Simulation summary

Within r²SCAN+rVV10, In4N2PAs (I-4, #82) (-1.5% biaxial strain in the (001) plane) is found to have a strain energy per atom of 3.158 meV/atom and a mean in-plane stress (negative in compression) of -1.639 GPa.